First-principles data

Compound & Symmetry & Theory & Result \\
\hline
triclinic FeSnF$_6$ & P$\bar{1}$ & r2SCAN+U & bulk modulus 23 GPa \\
cubic Mn$_6$Ga$_2$CN & Fm$\bar{3}$m & DFT (r2SCAN) & elastic stiffness C11 246 GPa; elastic stiffness C12 60.8 GPa; elastic stiffness C44 67.9 GPa \\
rhombohedral CdIn$_4$P$_4$S & R3m & r2SCAN+rVV10 shifted to the HSE06 gap & refractive index in the long-wavelength limit 2.89; ε$_∞$ 8.38; 589 nm refractive index 3.24; Δn (long-wavelength limit) 0.019; Δn at 589 nm 0.017; direct absorption onset at α = 1 μm⁻¹ 1.42 eV \\
PuIrSn & P-62m & DFT (r2SCAN) & average QTAIM atomic volume of Pu 20.2 Å³; average QTAIM atomic volume of Ir 24.1 Å³; average QTAIM atomic volume of Sn 20.1 Å³ \\
CsPuSiS4 & P-1 & r2SCAN+rVV10 shifted to the HSE06 gap & refractive index in the long-wavelength limit 2.07; ε$_∞$ 4.29; 589 nm refractive index 2.14; Δn (long-wavelength limit) 0.089; Δn at 589 nm 0.115; Abbe coefficient 18 \\
Hf2SnC & R-3m & DFT (r2SCAN) & density of states at the Fermi level with spin-orbit coupling 0.45 per eV per atom \\
monoclinic SrAu$_{11}$Zn & C2/m & DFT (r2SCAN) & Sr 4d partial density of states at the Fermi level per eV per Sr atom 0.30; Au 5d partial density of states at the Fermi level per eV per Au atom 0.078; Zn 3d partial density of states at the Fermi level per eV per Zn atom 0.006 \\
cubic ScZrF$_6$ & Fm$\bar{3}$m & DFT (r2SCAN) & plasma frequency ω$_p$ 2.08 eV; RMS Fermi velocity 2.72 ×10⁵ m/s; bulk resistivity × electron mean free path 31.2 ×10⁻¹⁶ Ω m²; spin polarisation of the current 100 % \\